Calculated properties

DD-PBE0 on HSE06 geometries predicts that Ge on C's site next to interstitial C in C (Fd-3m) (charge -1, spin 1/2, about Cs symmetry, nucleus: C with 4 C at 1.44 to 1.60 Å, 2.26 Å from the atom with the most spin, mean of 2 alike) has an A_iso(¹³C) of 32.4 MHz, an axial component b of the carbon-13 hyperfine tensor (A∥ = a + 2b) of 3.38 MHz and a local spin population from Voronoi analysis of 0.028 electrons.